crystal  space group  system  method  remark  result
Ni₂Al₃  P3̄m1  V_Ni–O complex, O coordinated by 4 Al, vacancy formation energy included, O referenced to O₂ gas and removed Ni to elemental Ni  r²SCAN+rVV10 on rescaled r²SCAN geometries  not checked against measurements  solution energy (without zero-point energy) -1.64 eV; solution energy (with zero-point energy from r2SCAN) -1.62 eV
cyclo[CH₂CH₂CH₂CHCH]* + * → cyclo[CH₂CH₂CHCHCH]* + H* over Rh(211)  -  -  r²SCAN+rVV10//rev-vdW-DF2  the same calculation in rev-vdW-DF2 missed its lab check; the slab's lower magnetic state isn't used  activation barrier from the adsorbed reactant 0.22 eV; energy of the transition state relative to the gas-phase reactant -1.96 eV
intermediate INT1 of aqueous-phase Si–N bond scission by NH₂O⁻ in the Si3N4 model cluster Si(OH)₃-NHSiH₃  -  3 further explicit waters, etchant at 1 mol/L, associative path; at this point: adduct  ωB97M-V/SMD//B3LYP-D4  -  Si-N Wiberg bond order (bond to the leaving group) 0.73; intrinsic atomic orbital charge on the central Si 1.81 e; intrinsic atomic orbital charge on the leaving N -1.19 e
layered hexagonal GaN alloyed with Y (16.7% of the cation sublattice), flat layers imposed  -  epitaxial constraint: wurtzite-phase (0001), biaxial strain -3%, single quasirandom configuration, Ga₄₀Y₈N₄₈  DFT (LDA)  not checked against measurements  energy relative to the wurtzite film 547.4 meV per formula unit
gaseous CoCl2(NMe3)  -  -  ωB97M(2)//PBE0-D3(BJ)  -  energy of the broken-symmetry doublet relative to the quartet 64.6 kJ/mol
Hf at the Cu(111)/Ru(0001) coincidence interface  -  areal solute density 1/0.72 nm⁻², commensurate 13:12 surface cells, θ = 16.1°, ε(Ru) = -2.7%, -2.7%  DFT-r2SCAN  not checked against measurements; an idealized interface, with no sites tried inside the Ru; the conductor would break within itself first  free-surface segregation energy from a substitutional site in bulk Cu (negative if bound) (solute on the Cu fracture surface) -0.25 eV
tetragonal (P42/nmc) ZrO2 with uncompensated vacancies on 1.56% of the O sites  -  stress-free, Zr32O63 cell  DFT-PBEsol  the same calculation in r2SCAN+rVV10 missed its lab check  mean static permittivity (at fixed strain) 52.2; lowest principal static permittivity (at fixed strain) 19.8; middle principal static permittivity (at fixed strain) 67.3; highest principal static permittivity (at fixed strain) 69.4
Si(100)-(2×1) surface with every surface dimer terminated by one Cl per atom  -  etch step (*Si)SiCl3 + Cl(g) → *Si• + SiCl4(g) (Cl• breaking the last Si-Si back bond; once the site has reacted with 2 Cl2), periodic surface cell, 1.18 nm² in area  r²SCAN+rVV10  this method missed its lab check on barriers; includes the strain of a crowded layer; semilocal DFT tends to lower or remove radicals' barriers; without the halogen atom's spin-orbit coupling  transition-state energy (relative to the separated reactants) 0.06 eV
a-In–Ga–Zn–O with cation ratio In:Ga:Zn = 3:2:1  -  In atom (bonded to 5 O; to 4 O without the defect; 3.06 Å from the defect) at interstitial H (charge +1; as a hydroxyl; nearest metals In at 2.6 Å, Ga at 2.6 Å, In at 2.8 Å, In at 3.1 Å and In at 3.1 Å)  LAK on r²SCAN geometries  such values missed their lab check, which had only other elements; a learned potential made the glass; includes a lasting rearrangement of the glass  quadrupole coupling C_Q of ¹¹⁵In -238 MHz
decomposition of surface-bound Ir(CH₂CHCH₂)₃ to surface-bound Ir(CH₂CHCH₂)₂(CH₂CCH₂) and hydrogen adatom on Ir(111)  -  -  harmonic transition-state theory on optB88-vdW//rev-vdW-DF2  the same calculation in rev-vdW-DF2 missed its lab check on barriers  log10 of the forward rate constant in s⁻¹ (200 °C) 10.2; log10 of the forward rate constant in s⁻¹ (300 °C) 10.8; log10 of the forward rate constant in s⁻¹ (400 °C) 11.2; log10 of the backward rate constant in s⁻¹ (300 °C, per site at unit coverages) -13.1; log10 of the reaction probability per collision from the gas (300 °C) 0.0
decomposition of surface-bound CH₃CH₂CH₂CH to surface-bound CH₃CH₂CH₂C and hydrogen adatom on Mo(110)  -  -  rev-vdW-DF2  not checked against measurements  reaction energy (each species adsorbed separately) -0.67 eV
HfO₂:Er (6.25 cat%) in the monoclinic P21/c phase with compensating V_O on 1.56% of sites  -  epitaxial constraint: polar phase (001), biaxial strain -2%, orientation of lowest energy for this phase, 1 SQS, Hf₃₀Er₂O₆₃  r²SCAN+rVV10  -  effective coordination number of Er 6.7; mean bond length of Er 2.233 Å; effective coordination number of Hf 6.5; mean bond length of Hf 2.104 Å; effective coordination number of O 3.4; mean bond length of O 2.109 Å